Computed values

## HfO4Si (space group I41/amd, tetragonal), B atom occupying a Si lattice site neighboring a F atom occupying an O lattice site, charge -1, spin 1/2, about Cs symmetry, nucleus: B with 3 O at 1.44 to 1.46 Å, part of the defect and with the most spin
r²SCAN on HSE06 geometries results
remark: this charge is never the stable one; the sign means little, as η is near 1
e²qQ/h for ¹¹B: -0.56 MHz

## cubic BN, N antisite on the B site, charge +1, spin 1/2, about C3v symmetry, nucleus: B with 4 N at 1.55 to 1.57 Å, 3.79 Å from the atom with the most spin, mean of 3 alike
r²SCAN on HSE06 geometries results
e²qQ/h for ¹¹B: 0.10 MHz
atomic spin population (Voronoi partitioning): 0.005 electrons

## β-CSi, B atom occupying a C lattice site neighboring a P atom occupying a Si lattice site, 3C polytype, charge +1, spin 1/2, about Cs symmetry, nucleus: B with 1 P at 1.86 Å and 3 Si at 1.95 to 2.02 Å, part of the defect and with the most spin
HSE06 results
remark: probably depends on the cell's size
e²qQ/h for ¹¹B: 1.64 MHz
electric field gradient asymmetry parameter: 0.71
atomic spin population (Voronoi partitioning): 0.317 electrons
net s-electron spin within the atom's projector augmented-wave sphere: 0.010 electrons
p-orbital spin population in the atom's PAW sphere: 0.181 electrons